Within HLE16, H8CdCuO4Cl4 (P-1) is found to have a largest spin moment on one atom of 0.466 μB.
Sb_{Te} in Ra2TeF2 (I4/mmm) (1/5 substitution) was studied in PBEsol+SOC (remark: doubtful: differences from other cells or methods may come from unequal k-meshes, smearings or other settings), where its largest spin moment on one atom equals 0.210 μB.
Within r²SCAN, Ge_{O} (site 3 of 4) in NbVO5 (Pnma) (1/20 substitution) (remark: doubtful: differences from other cells or methods may come from unequal k-meshes, smearings or other settings) is found to have a largest spin moment on one atom of 1.357 μB.
Rb2NaCrF6 (Fm-3m) was studied in GGA-PBEsol, where its largest spin moment on one atom equals 2.496 μB.